Compound & System & Theory & Result \\
\hline
cubic rocksalt (B1) AlN with zinc and germanium substituting 4.17% and 4.17% of the cations, respectively & stress-free, one quasi-random Al44Zn2Ge2N48 cell & r2SCAN+rVV10 & mean Al charge state from Bader partitioning, positive for electron loss 2.54 e; mean Ge charge state from Bader partitioning, positive for electron loss 2.20 e; mean Zn charge state from Bader partitioning, positive for electron loss 1.22 e; mean N charge state from Bader partitioning, positive for electron loss -2.47 e \\
Ca/Zr co-substituted AlN in the layered hexagonal phase, kept flat, with cation-site fractions of 16.7% and 16.7%, respectively & clamped to the wurtzite phase's (0001) plane at 0% biaxial strain, one quasi-random Al32Ca8Zr8N48 cell & r2SCAN+rVV10 & mean Al charge state from Bader partitioning, positive for electron loss 2.50 e; mean Ca charge state from Bader partitioning, positive for electron loss 1.38 e; mean Zr charge state from Bader partitioning, positive for electron loss 2.28 e; mean N charge state from Bader partitioning, positive for electron loss -2.28 e \\